Calculated properties

Formula, System, Theory, Remark, Electronic energy of the doublet relative to the quartet [eV]
gaseous MoCl3Br⁻, "quartet, anion of: bromotrichloromolybdenum", r²SCAN-D4//ωB97X-D3(BJ), "the doublet is spin-contaminated, so the true gap may differ much", 0.50
gaseous Ru(acac)2⁺, "quartet, cation of: bis(acetylacetonato)ruthenium", PBE0-D3(BJ)//ωB97X-D3(BJ), an electronic state is unsure, 0.60
gaseous ReI5⁺, "quartet, rearranged, cation of: rhenium pentaiodide", r²SCAN-D4//ωB97X-D3(BJ), "the doublet is spin-contaminated, so the true gap may differ much; a ground state's spin is unsure", -0.03
gaseous RuF2(OH), name: difluoro(hydroxo)ruthenium, r²SCAN-D4//ωB97X-D3(BJ), -, 0.33
gaseous Ru(CO)(N2)⁺, "quartet, cation of: carbonyl(dinitrogen)ruthenium", B2GP-PLYP-D3(BJ)//ωB97X-D3(BJ), -, 0.28
gaseous MoCp(OH)⁺, "quartet, cation of: (cyclopentadienyl)(hydroxo)molybdenum", r²SCAN-D4//ωB97X-D3(BJ), "the doublet is spin-contaminated, so the true gap may differ much", 0.49
gaseous RhF4, name: rhodium tetrafluoride, PBE0-D3(BJ)//ωB97X-D3(BJ), -, 0.73
gaseous Fe(C2Me2)(CO)3⁺, "quartet, cation of: (2-butyne)tricarbonyliron", PBE0-D3(BJ)//ωB97X-D3(BJ), a ground state's spin is unsure, 0.16